Formula  Symmetry  System  Theory  Distance from Mn to C (the 4 nearest C) [Å]  Stretching force constant between Mn and C (the 4 nearest C) [eV/Å²]  Distance from Mn to Si (the 6 nearest Si) [Å]  Stretching force constant between Mn and Si (the 6 nearest Si) [eV/Å²]
3C-SiC  F-43m  interstitial Mn, charge +2, 5 unpaired electrons  r2SCAN  1.96  12.6  2.34  7.6